LiHgI3 (C2/m); r2SCAN+D3(BJ); calculated smallest direct gap 2.053 eV
trigonal BaCa2Br6 (P-31m, trigonal), +2.4% [0001] uniaxial strain; PET-OMat-S (machine-learned potential); lowest optical phonon at the zone centre (negative if imaginary) 28.87 cm⁻¹
orthorhombic VNb2CN2 (Amm2, orthorhombic), lattice parameters set to TaNb2CN2 values; DFT-HSE06; density of states within about 0.2 eV of the Fermi level 0.408 states/eV per atom
trigonal Ti2PtS2Se4 (P3m1, trigonal); DFT-HSE06 (remark: doubtful: it includes the strain energy of another functional's geometry); energy of formation -1.0 eV/atom